At the r2SCAN ΔSCF on r2SCAN+rVV10 geometries level, a surface Ir atom (bonded to 9 Ir, and to C of the adsorbate; 1.1 Å below the adsorbate-free surface's top heavy atom) beside reacted CF2 (split into CF (on Ir and O) and F (on Ir)) on Ir(111) slab with a p(2×2) array of O adatoms in threefold fcc positions (¼ monolayer) (coverage = 0.98/nm2) (remark: its lab check passed, but had no case like this; other products may be lower) shows a binding energy of the Ir 4f7/2 photoemission line (zero at the Fermi level, calibrated using one measured line) of 60.78 eV, an Ir 4f7/2 chemical shift referenced to the substrate's own Ir 4f7/2 line of -0.02 eV, an initial-state contribution to the Ir 4f7/2 core-level shift relative to the substrate peak of -0.25 eV and an Ir 4f7/2 XPS shift due to final-state effects, measured from the substrate's own peak of 0.23 eV.